DFT results

periodic (001) heterostructure of alternating B1-phase MgO and CaO layers, alternating 3 and 1 cation planes, zero stress by DFT-LDA (remark: not checked against measurements) -> energy relative to 0.75 rock-salt MgO + 0.25 rock-salt CaO 210.7 meV per formula unit